Simulation summary

* gas-phase ion-pair formation e⁻ + Ge(OMe) → Ge⁻ + OCH3⁺ (rearranged) + e⁻: r2SCAN-D4//ωB97X-D3(BJ) (remark: not checked against measurements) thermochemical threshold energy at 0 K 9.60 eV
* BN (space group F-43m, cubic), H interstitial defect, zero net charge, N↑ − N↓ = 1: r2SCAN meta-GGA distance from H to N (the 2nd to 4th nearest N) 2.07 Å, stretching force constant between H and N (the 2nd to 4th nearest N) 3.0 eV/Å²
* IrO2 (space group P4_2/mnm, tetragonal), F interstitial defect, at 1 bar F2, assuming no compound formation: r2SCAN meta-GGA (remark: not checked against measurements) log10 of the solubility in F atoms per host atom (100 °C) -30.3, log10 of the solubility in F atoms per host atom (400 °C) -18.8, log10 of the solubility in F atoms per host atom (800 °C) -13.4
* La/Ta co-substituted Pca2₁ Hf0.5Zr0.5O2 (La on 3.12% of cation sites, Ta on 3.12% of cation sites), fully relaxed Hf15Zr15LaTaO64 supercell, one special quasi-random structure: DFT (PBEsol) (remark: not checked against measurements) Hill bulk modulus 207 GPa, Hill shear modulus 104 GPa
* bare W(110) surface, reaction [C4H3N]H* + HfCp(NMe2)3 → [C4H3N]Hf(C5H5)(NMe2)2* + HNMe2 (HfCp(NMe2)3 = (cyclopentadienyl)tris(dimethylamido)hafnium) at a full inhibitor layer of pyrrole (bound by pyrrole → C4H4N* + ½ H2; 4.7 per nm²), less one molecule per cell,, 1.48 nm² surface unit cell: rev-vdW-DF2//r2SCAN+rVV10 (remark: not checked against measurements) reaction energy (from the separated reactants to the adsorbed products) -0.40 eV, reaction energy (from the separated reactants to the separated products) -0.18 eV
* reaction H2O* + O* → 2 OH* on Si-terminated tetragonal MoSi2(112): r2SCAN+rVV10//rev-vdW-DF2 (remark: not checked against measurements) reaction energy (each species adsorbed separately) -1.49 eV
* Al(CH3O)Cl2 adsorbed on Al-terminated Al3Ta(110): detailed balance with unit sticking on rev-vdW-DF2 (remark: this method missed its lab check on binding energies) log10 of the desorption rate constant in s⁻¹ (200 °C) -11.6, log10 of the desorption rate constant in s⁻¹ (300 °C) -6.5, log10 of the desorption rate constant in s⁻¹ (400 °C) -3.0
* gas-phase reaction Br2 → 2 Br: rev-vdW-DF2//PBE0-D3(BJ) (remark: not checked against measurements) reaction enthalpy at 298 K 208.9 kJ/mol
* an isolated pair of neutral Mo and Cs atoms, lowest electronic state found, head-on collision, by centre-of-mass energy: scalar-relativistic ωB97M-V (remark: not checked against measurements) distance of closest approach (at 1000 eV) 0.714 Å, distance of closest approach (at 3000 eV) 0.513 Å
* gaseous triethoxoaluminium (Al(OEt)3), Al atom (bonded to 3 O), isolated molecule: RPBE ΔSCF on r2SCAN+rVV10 geometries (remark: its lab check passed, but lacked some of these elements; its calibration, in a metal, may not carry over) core-level Al 2p3/2 binding energy (from the vacuum level, calibrated to one measured line) 79.89 eV
* gas-phase electron-impact dissociative ionization Hf(OH)4 + e⁻ → OH⁺ + Hf(OH)3 + 2e⁻: B2GP-PLYP-D3(BJ)//ωB97X-D3(BJ) (remark: not checked against measurements) thermochemical threshold energy at 0 K 18.59 eV
* wurtzite GaN with Zn on 6.25% of the cation sites and compensating vacancies on 2.08% of the N sites, stress-free, one quasi-random Ga45Zn3N47 cell: r2SCAN+rVV10 (remark: not checked against measurements) static permittivity perpendicular to c (at fixed strain) 9.80, static permittivity along c (at fixed strain) 10.65